First-principles data

FeGa2S4 in I-42m by DFT-r2SCAN => high-frequency edge of the phonon DOS 392 1/cm, highest zone-centre LO frequency 392 1/cm, average phonon wavenumber 228 1/cm, Debye temperature from the mean phonon frequency 438 K, largest phonon DOS gap 32 1/cm, vibrational energy at 0 K 42.5 meV atom⁻¹
CsGd₂Ag₃Se₅ in #63 by r2SCAN+rVV10 => rms atomic displacement of cesium per Cartesian direction at 298 K 0.130 Å, rms atomic displacement of silver per Cartesian direction at 298 K 0.136 Å, rms atomic displacement of gadolinium per Cartesian direction at 298 K 0.097 Å, rms atomic displacement of selenium per Cartesian direction at 298 K 0.101 Å
Mn2CrV3(PO4)6 in P1 by r2SCAN+U => rms displacement of O along the a axis at 298 K 0.093 Å, √⟨u_b²⟩ of O at 298 K 0.093 Å, rms displacement of O along c at 298 K 0.093 Å
magnesium telluride (MgTe) in #176 by r2SCAN+rVV10 => average on-site force constant of Mg 79 N/m, average on-site force constant of Te 89 N/m
Er₆Cu₁₆Al₇ in #225 by DFT-r2SCAN => unscreened plasma frequency 2.3 eV, root-mean-square Fermi velocity 0.29 ×10⁶ m/s, total DOS at the Fermi level (both spins) 0.39 per eV per atom, electron-phonon interaction constant λel-ph 0.29, transport electron-phonon coupling constant 0.29, phonon energy at which the cumulative transport electron-phonon coupling reaches half its total 14 meV
ScSiTe₃ in #162 by r2SCAN+rVV10 => first moment of the normalized scandium partial phonon density of states 186 1/cm, first moment of the normalized silicon partial phonon density of states 336 1/cm, first moment of the normalized tellurium partial phonon density of states 101 1/cm
BaLaSi₄N₇ in #186 by DFT-r2SCAN => rms atomic displacement of barium per Cartesian direction at 298 K 0.079 Å, rms atomic displacement of lanthanum per Cartesian direction at 298 K 0.066 Å, rms atomic displacement of silicon per Cartesian direction at 298 K 0.061 Å, rms atomic displacement of nitrogen per Cartesian direction at 298 K 0.080 Å
Cs₂Po in #225 by r2SCAN+rVV10 => rms atomic displacement of cesium per Cartesian direction at 298 K 0.213 Å, rms atomic displacement of polonium per Cartesian direction at 298 K 0.200 Å